Computed values

| Formula | Symmetry | Case | Functional | Remark | Result |
|---|---|---|---|---|---|
| germanium phosphide | R-3m | - | r²SCAN+D3(BJ) | - | density of states within about 0.2 eV of the Fermi level 0.035 states/eV per atom; shear modulus (Hill average) 32.09 GPa; Young's modulus (Hill average) 76.63 GPa; elastic constant C11 160.4 GPa; elastic constant C12 35.14 GPa; elastic constant C13 10.49 GPa |
| WNb2Si3C6 | P3m1 | - | HSE | doubtful: it includes the strain energy of another functional's geometry | formation energy 0.0 eV/atom |
| Ni2CdZn2Se5 | I-4m2 | - | PET-OMat-S (machine-learned potential) | - | shear modulus (Hill average) 16.52 GPa; Young's modulus (Hill average) 45.48 GPa; elastic constant C11 97.89 GPa; elastic constant C12 39.57 GPa; elastic constant C13 52.06 GPa; elastic constant C33 73.18 GPa |
| Co6Cu2FeNi intermetallic | Amm2 | - | r²SCAN | - | volume 11 Å³/atom |
| tantalum tin platinum selenide TaSn2Pt2Se10 | P-3m1 | uniaxial strain ∥ [1-100]: -0.8% | HSE06+D3(BJ) | - | volume 22 Å³/atom |
| CdZn4Se3Te2 | Cm | +1.6% biaxial strain in the (001) plane | HSE | - | longest distance from Se to its first shell of neighbours 2.649 Å; strain normal to the (001) plane -1.574 % |
| Nb2WS4Se2 | P3m1 | biaxial ε∥ = +3%, (0001) plane | r²SCAN+D3(BJ) | - | volume 21 Å³/atom |
| PdFe4 | C2/m | - | GGA-PBEsol | doubtful: it relaxed to a cell whose proportions differ from the given one's by over 8% | magnetic moment 2.2 μB/atom |
| LiAl2 intermetallic | Fm-3m | - | GGA-PBEsol | - | density 1.921 g/cm³; mean distance to the nearest neighbour 2.576 Å; lattice constant a 5.950 Å; mean distance from the Li site to its 8 nearest neighbours 2.576 Å |
| copper gallium bromide CuGaBr4 | I-4 | - | r²SCAN | - | elastic constant C33 23.65 GPa; elastic constant C44 11.94 GPa; Poisson's ratio (Hill average) 0.224; longitudinal speed of sound in a polycrystal 2.163 km/s; transverse speed of sound in a polycrystal 1.291 km/s; elastic Debye temperature 137.3 K |
| SeO2 | Pmc21 | -1% biaxial strain in the (010) plane | rev-vdW-DF2 | doubtful: it relaxed to a cell whose proportions differ from the given one's by over 8% | computed band gap 3.5 eV |
| niobium vanadium selenide NbVSe4 | Pm | - | vdW-DF | doubtful: the gap is so narrow that the bands may be crossed or inverted | computed band gap 0.0 eV |
| Fe2Si8As3P5 | P1 | ordering with P1 symmetry, 42% of pairs unlike | LAK | doubtful: it includes the strain energy of another functional's geometry | energy relative to the P1 order with 58% unlike pairs -0.436 meV/atom |
| AlYCu2 intermetallic | Fm-3m | - | PET-OMAD-S (machine-learned potential) | - | volume 16 Å³/atom |
| Ti2SiCrC4 | P3m1 | - | MACE-MPA-0 (machine-learned potential) | - | bulk modulus 137 GPa |
| Lu2Co3NiSi4 | Ibam | Ibam order with 25% unlike pairs | HSE | doubtful: it includes the strain energy of another functional's geometry | formation energy -0.7 eV/atom |
| magnesium gold antimonide MgAuSb | F-43m | biaxial ε∥ = -2%, (001) plane | PET-OMAD-S (machine-learned potential) | - | energy relative to the unstrained cell 3.970 meV/atom; mean in-plane stress, positive in tension -1.456 GPa |
| Sr2HfS4 | Pbam | - | LDA | doubtful: it includes the strain energy of another functional's geometry | formation energy -2.0 eV/atom |
| Fe2Co3Pt intermetallic | P-3m1 | - | r²SCAN+rVV10 | - | density of states within about 0.2 eV of the Fermi level 0.750 states/eV per atom; spin polarisation near the Fermi level -66.42 %; largest spin moment on one atom 2.906 μB |
| copper manganese titanium sulfide Cu2MnTiS4 | Fmm2 | - | r²SCAN | doubtful | hole mass (harmonic mean over directions) 1.232 m_e |
| Co3CuSn4 | P3m1 | - | r²SCAN+rVV10 | - | density 7.652 g/cm³; lattice constant a 3.919 Å; lattice constant c 11.67 Å; mean distance from the Sn site to its first shell of neighbours 3.011 Å |
| ruthenium nickel palladium silicide Ru2NiPdSi2 | P4/mmm | - | SevenNet-l3i5 (machine-learned potential) | - | lowest optical phonon at the zone centre (negative if imaginary) 61.16 cm⁻¹ |
| C14N2H6TeSe | P1 | - | r²SCAN+D3(BJ) | - | density 2.343 g/cm³; mean distance to the nearest neighbour 1.267 Å; lattice constant a 4.642 Å; lattice constant b 6.981 Å; lattice constant c 9.416 Å; mean distance from the Te site to its 2 nearest neighbours 2.100 Å |
| La2Mn17 | R-3m | - | r²SCAN | doubtful | density of states within about 0.4 eV of the Fermi level 0.965 states/eV per atom; spin polarisation near the Fermi level -10.43 %; largest spin moment on one atom 3.077 μB |
| Co3CuAl2 intermetallic | P3m1 | at 1.5 GPa | EAM (force field) | doubtful: it relaxed to a cell whose proportions differ from the given one's by over 8% | volume 13 Å³/atom |
| YAgSe2 | R-3m | on the lattice of ScAgSe2 | TASK | - | hole mass (harmonic mean over directions) 0.309 m_e |
| BaAg2SnSe3Te | P1 | -3% biaxial strain in the (001) plane, other dimensions held | SevenNet-0 (machine-learned potential) | - | energy relative to the unstrained cell 8.717 meV/atom; mean in-plane stress, positive in tension -1.637 GPa |
| potassium oxopentachloromolybdate(V) | I4mm | uniaxial strain ∥ [100]: -3% | r²SCAN | - | lattice constant c 9.528 Å; density 2.680 g/cm³; mean distance to the nearest neighbour 2.476 Å; shortest distance from Cl to its first shell of neighbours 2.396 Å; longest distance from Cl to its first shell of neighbours 2.533 Å; mean transverse strain 0.867 % |
| LaPtSn2Si | I4mm | - | OFR2 | - | formation energy -0.7 eV/atom |
| Ge2N2O | Cmc21 | +1.5% uniaxial strain along [100] | GGA-PBEsol | - | energy relative to the unstrained cell 1.267 meV/atom; uniaxial stress, positive in tension 2.236 GPa |
| Mg2GeO4 | Cmc21 | - | SevenNet-0 (machine-learned potential) | - | lowest optical phonon at the zone centre (negative if imaginary) 65.30 cm⁻¹ |
| CaSn2Cd3O6 | P4mm | - | MN15-L | - | density of states within about 0.4 eV of the Fermi level 0.118 states/eV per atom |